First-principles data

Calculations on Li₂CrO₃ in Fdd2 with r2SCAN+U yield a formation enthalpy of -2.23 eV/atom.
With DFT-r2SCAN, we obtain for Y₃GaO₆ in Cmc2₁ a D_calc of 5.42 g/cm³, a formation energy with respect to competing phases of 1 meV atom⁻¹ and an atomisation energy per atom of 6.67 eV/atom.
With r2SCAN+U, with Eu²⁺ and U = 5 eV, we obtain for EuSO4 in P21/m a position of the lowest unoccupied 4f level (r2SCAN+U) of 13.4 eV and an uppermost filled 4f level position calculated with r2SCAN + Hubbard U of 2.4 eV.
Calculations on hafnium metal in P6/mmm with DFT-r2SCAN yield a formation enthalpy of 0.03 eV/atom.
Calculations on Ag₂Ba₃O₆ in I4/mmm with DFT-r2SCAN yield a largest atom-resolved magnetic moment of 0.47 Bohr magnetons, a spontaneous magnetization of 0.00 T, a modulus of the electron spin polarization P(E_F) of 0.0 % and a min(E_non-FM) − E_FM of -9 meV per magnetic atom.
With DFT-r2SCAN, we obtain for CsNiBr3 in P63/mmc a largest atom-resolved magnetic moment of 1.55 Bohr magnetons, a spontaneous magnetization of 0.00 T and a min(E_non-FM) − E_FM of -5 meV per magnetic atom.
Calculations on NaTaWO₆ in Ima2 with DFT-r2SCAN yield a volume of 15.5 Å³ per atom.
Calculations on CsThI₂Cl₃ in Imma with DFT-r2SCAN yield a formation enthalpy of -2.08 eV/atom.